Formula  Functional  Result
Al0.9375Ga0.0625As0.875P0.125/Al0.1875Ga0.8125As on GaAs(110)  HSE06+SOC  electron barrier from the first layer into the second 0.0395 eV; hole barrier from the first layer into the second -0.486 eV; calculated first layer's gap 1.98 eV; calculated second layer's gap 1.53 eV
Si(110) covered by Tl  r2SCAN with HSE06 band edges  electron barrier 0.710 eV; hole barrier 0.409 eV
R-3m NaHF2(11-20)/P63/mmc MoSe2(0001) stack  r2SCAN+rVV10  work of separation 0.212 J/m²; shortest distance across 3.04 Å; interface dipole -0.0420 eV
F-43m CdTe(110)/Ia-3 La2O3(110) stack  r2SCAN+rVV10  work of separation 0.419 J/m²; shortest distance across 2.13 Å; interface dipole 1.29 eV